HfO2 with the monoclinic P21/c structure and dual cation substitution by Ca (6.25%) and Nb (12.5%) (no applied stress, one SQS realization with cell contents Hf26Nb4Ca2O64) was studied in HSE06 on r²SCAN+rVV10 geometries (remark: not checked against measurements), where its energy relative to the polar Pca21 phase equals -83.2 meV per formula unit.

Within PBEsol on HSE06 geometries, a complex of Mn on the Ga site and a N vacancy defect in alpha-gallium(III) nitride (charge +1, spin 2, about Cs symmetry, nucleus: Ga with 4 N at 1.94 to 1.96 Å, 3.13 Å from the atom with the most spin, mean of 2 alike) (remark: the isotropic part lacks core polarization) is found to have an isotropic ⁶⁹Ga hyperfine coupling a of 20.7 MHz and an axial ⁶⁹Ga hyperfine coupling b (A∥ = a + 2b) of 1.35 MHz.